compound; space group; functional; result
Zr4Au3; I4/mmm; DFT (r2SCAN); "elastic constant C11 195 GPa; elastic constant C12 105 GPa; elastic constant C13 107 GPa; elastic constant C33 158 GPa; elastic constant C44 70.6 GPa; elastic constant C66 62.6 GPa"
SrNiSb; C2/m; r2SCAN+rVV10; "elastic constant C44 19.9 GPa; elastic constant C55 24.4 GPa; elastic constant C66 21.0 GPa; elastic constant C15 -3.9 GPa; elastic constant C25 9.5 GPa; elastic constant C35 1.5 GPa"
YHfCu₂Sn₂; P-3m1; DFT (r2SCAN); "elastic constant C11 194 GPa; elastic constant C12 64.4 GPa; elastic constant C13 61.4 GPa; elastic constant C33 115 GPa; elastic constant C44 63.5 GPa; elastic constant C14 18.3 GPa"
Ag₃MgF₇; C2/m; DFT (r2SCAN); "elastic constant C44 24.5 GPa; elastic constant C55 20.7 GPa; elastic constant C66 21.0 GPa; elastic constant C15 16.6 GPa; elastic constant C25 -4.1 GPa; elastic constant C35 1.6 GPa"